Computed values

When an O atom (of a hydroxyl; neighbours Zn at 1.94 Å (which has 4 O), Zn at 2.05 Å (4 O), Zn at 2.07 Å (4 O); H at 1.003 Å; 1.0 Å from the defect) at interstitial H (charge +1; as a hydroxyl; nearest metals Zn at 2.4 Å, Zn at 2.4 Å, Zn at 2.6 Å, Zn at 2.8 Å and Zn at 2.8 Å) in Ga-Zn-O in the amorphous phase (Ga:Zn at. ratio 1:5) (broadened by 1 eV, energy scale aligned to the experimental peak of ZnO) is calculated with LAK with a full core hole on r²SCAN geometries (remark: such values missed their lab check; a learned potential made the glass; includes a lasting rearrangement of the glass), the O K-edge onset energy (σ = 0.25 Mb) is 533.85 eV, the center of gravity of the O K-edge absorption from 528 to 548 eV is 539.51 eV and the oxygen K-shell absorption peak energy E_p (only peak) is 539.2 eV.
We ran DD-r²SCAN on a Zn–vacancy defect pair (Zn_In–V_In) in bixbyite indium oxide (In sites: CN = 6 to O, d_avg = 2.18 Å, and CN = 6 to O, d_avg = 2.19 Å, M = 0 μB (q = -2), 1 μB (q = -3), metastable at q = -2) (remark: one charge is never the lowest (negative U); the pair isn't bound at some charges) and found that its trap level E_t − E_v (-2/-3) is 2.64 eV and its trap depth E_c − E_t (-2/-3) is 0.88 eV.